Computed values

non-crystalline In–Ga–Zn oxide with [In]:[Ga]:[Zn] = 2:1:3, Zn atom (bonded to 4 O; 3.02 Å from the defect) at interstitial H (charge +1; as a hydroxyl; nearest metals Zn at 2.4 Å, In at 2.7 Å, In at 2.7 Å, Zn at 2.9 Å and Zn at 3.0 Å)
functional: r²SCAN
remark: not checked against measurements; a learned potential made the glass; without the cell's charged background, about 0.2 eV higher per unit of positive charge; with the core hole its sign may differ
initial-state Zn 1s binding-energy shift (relative to its element's mean in the defect-free film): -0.03 eV
initial-state Zn 1s binding-energy shift (relative to the same atom without the defect): 0.07 eV

amorphous In-Ga-Zn oxide (In:Ga:Zn = 1:3:6), Zn atom (bonded to 4 O; 3.45 Å from the defect) at an O vacancy holding one H (charge -1; as H on metal; the missing O was bonded to 1 Ga and 3 Zn; nearest metals Ga at 1.8 Å, Zn at 2.0 Å, Zn at 2.0 Å, Zn at 2.6 Å and In at 3.3 Å)
functional: r²SCAN
remark: not checked against measurements; a learned potential made the glass; it may ionize in a larger cell; metals trap two of the electrons, and in HSE06 such forms are almost never as stable as charge +1; without the cell's charged background, about 0.2 eV higher per unit of positive charge; with the core hole its sign may differ
initial-state Zn 1s binding-energy shift (relative to its element's mean in the defect-free film): -0.18 eV
initial-state Zn 1s binding-energy shift (relative to the same atom without the defect): 0.05 eV

non-crystalline In-Zn oxide of metal composition In:Zn = 1:2, Zn atom (neighbours O at 1.93, 1.97, 1.98 and 2.13 Å; nearest metal Zn at 2.78 Å; 2.7 Å from the defect) at interstitial H (charge +1; as a hydroxyl; nearest metals Zn at 2.5 Å, Zn at 2.5 Å, Zn at 2.7 Å, Zn at 2.7 Å and In at 2.8 Å)
functional: r²SCAN
remark: not checked against measurements; a learned potential made the glass; without the cell's charged background, about 0.2 eV higher per unit of positive charge; with the core hole its sign may differ
initial-state Zn 1s binding-energy shift (relative to its element's mean in the defect-free film): 0.26 eV
initial-state Zn 1s binding-energy shift (relative to the same atom without the defect): 0.38 eV

amorphous In-Ga-Zn oxide (In:Ga:Zn = 5:1:6), Zn atom (bonded to 4 O; 2.13 Å from the defect) at an O vacancy (charge +2; the missing O was bonded to 2 In and 2 Zn; nearest metals Zn at 2.1 Å, In at 2.2 Å, In at 2.3 Å, Zn at 2.4 Å and Zn at 3.2 Å)
functional: r²SCAN
remark: not checked against measurements; a learned potential made the glass; without the cell's charged background, about 0.2 eV higher per unit of positive charge; with the core hole its sign may differ
initial-state Zn 1s binding-energy shift (relative to its element's mean in the defect-free film): 0.38 eV
initial-state Zn 1s binding-energy shift (relative to the same atom without the defect): 0.49 eV

amorphous InGaZnO4 cooled from the melt at 3 K/ps, Zn atom (bonded to 4 O; 2.27 Å from the defect) at an O vacancy (charge +2; the missing O was bonded to 2 In, 1 Ga and 1 Zn; nearest metals Zn at 2.3 Å, Ga at 2.3 Å, In at 2.4 Å, In at 2.4 Å and Zn at 3.7 Å)
functional: r²SCAN
remark: not checked against measurements; a learned potential made the glass; without the cell's charged background, about 0.2 eV higher per unit of positive charge; with the core hole its sign may differ
initial-state Zn 1s binding-energy shift (relative to its element's mean in the defect-free film): 0.25 eV
initial-state Zn 1s binding-energy shift (relative to the same atom without the defect): 0.00 eV

non-crystalline Ga-Zn oxide of metal composition Ga:Zn = 1:2, Zn atom (bonded to 3 O and 1 H; to 4 O without the defect; 1.82 Å from the defect) at an O vacancy holding one H (charge +1; as H on metal; the missing O was bonded to 2 Ga and 1 Zn; nearest metals Zn at 1.9 Å, Ga at 2.0 Å, Ga at 2.4 Å, Zn at 3.2 Å and Ga at 3.3 Å)
functional: r²SCAN
remark: not checked against measurements; a learned potential made the glass; without the cell's charged background, about 0.2 eV higher per unit of positive charge; with the core hole its sign may differ
initial-state Zn 1s binding-energy shift (relative to its element's mean in the defect-free film): 0.95 eV
initial-state Zn 1s binding-energy shift (relative to the same atom without the defect): 0.60 eV

non-crystalline In-Zn oxide of metal composition In:Zn = 1:5, Zn atom (bonded to 4 O; 2.23 Å from the defect) at interstitial H (charge +1; as a hydroxyl; nearest metals Zn at 2.2 Å, Zn at 2.3 Å, Zn at 2.5 Å, Zn at 2.8 Å and Zn at 2.9 Å)
functional: r²SCAN
remark: not checked against measurements; a learned potential made the glass; without the cell's charged background, about 0.2 eV higher per unit of positive charge; with the core hole its sign may differ
initial-state Zn 1s binding-energy shift (relative to its element's mean in the defect-free film): -0.23 eV
initial-state Zn 1s binding-energy shift (relative to the same atom without the defect): 0.02 eV

non-crystalline In–Ga–Zn oxide with [In]:[Ga]:[Zn] = 1:1:4, Zn atom (bonded to 4 O; 3.16 Å from the defect) at an O vacancy (charge +2; the missing O was bonded to 1 Ga and 2 Zn; nearest metals Zn at 2.1 Å, Zn at 2.3 Å, Ga at 2.9 Å, Zn at 3.1 Å and Zn at 3.2 Å)
functional: r²SCAN
remark: not checked against measurements; a learned potential made the glass; without the cell's charged background, about 0.2 eV higher per unit of positive charge; with the core hole its sign may differ
initial-state Zn 1s binding-energy shift (relative to its element's mean in the defect-free film): 0.23 eV
initial-state Zn 1s binding-energy shift (relative to the same atom without the defect): 0.02 eV

non-crystalline Ga-Zn oxide of metal composition Ga:Zn = 1:5, Zn atom (bonded to 4 O; 3.33 Å from the defect) at an O vacancy holding one H (charge -1; as H on metal; the missing O was bonded to 1 Ga and 2 Zn; nearest metals Ga at 1.5 Å, Zn at 1.5 Å, Zn at 1.9 Å, Zn at 3.1 Å and Zn at 3.2 Å)
functional: r²SCAN
remark: not checked against measurements; a learned potential made the glass; it may ionize in a larger cell; metals trap two of the electrons, and in HSE06 such forms are almost never as stable as charge +1; without the cell's charged background, about 0.2 eV higher per unit of positive charge; with the core hole its sign may differ
initial-state Zn 1s binding-energy shift (relative to its element's mean in the defect-free film): 0.19 eV
initial-state Zn 1s binding-energy shift (relative to the same atom without the defect): 0.22 eV

non-crystalline In–Ga–Zn oxide with [In]:[Ga]:[Zn] = 5:1:3, Zn atom (neighbours O at 1.90, 1.97 and 1.99 Å; H at 1.66 Å; nearest metal Zn at 2.63 Å; 1.66 Å from the defect) at an O vacancy holding one H (charge +1; as H on metal; the missing O was bonded to 2 In and 2 Zn; nearest metals Zn at 1.8 Å, In at 2.2 Å, In at 2.2 Å, Zn at 2.9 Å and Zn at 3.5 Å)
functional: r²SCAN
remark: not checked against measurements; a learned potential made the glass; without the cell's charged background, about 0.2 eV higher per unit of positive charge; with the core hole its sign may differ
initial-state Zn 1s binding-energy shift (relative to its element's mean in the defect-free film): 0.77 eV
initial-state Zn 1s binding-energy shift (relative to the same atom without the defect): 0.86 eV

non-crystalline In-Zn oxide of metal composition In:Zn = 2:1, Zn atom (bonded to 4 O; 3.48 Å from the defect) at an O vacancy (charge +2; the missing O was bonded to 4 In; nearest metals In at 2.4 Å, In at 2.5 Å, In at 2.5 Å, In at 2.7 Å and Zn at 3.5 Å)
functional: r²SCAN
remark: not checked against measurements; a learned potential made the glass; without the cell's charged background, about 0.2 eV higher per unit of positive charge; with the core hole its sign may differ
initial-state Zn 1s binding-energy shift (relative to its element's mean in the defect-free film): 0.05 eV
initial-state Zn 1s binding-energy shift (relative to the same atom without the defect): 0.09 eV

non-crystalline Ga-Zn oxide of metal composition Ga:Zn = 1:1, Zn atom (neighbours O at 1.87, 1.94 and 1.96 Å; nearest metal Zn at 2.85 Å; 2.32 Å from the defect) at interstitial H (charge +1; as a hydroxyl; nearest metals Zn at 2.3 Å, Zn at 2.3 Å, Ga at 2.4 Å, Zn at 2.5 Å and Ga at 3.0 Å)
functional: r²SCAN
remark: not checked against measurements; a learned potential made the glass; without the cell's charged background, about 0.2 eV higher per unit of positive charge; with the core hole its sign may differ
initial-state Zn 1s binding-energy shift (relative to its element's mean in the defect-free film): 1.09 eV
initial-state Zn 1s binding-energy shift (relative to the same atom without the defect): 0.71 eV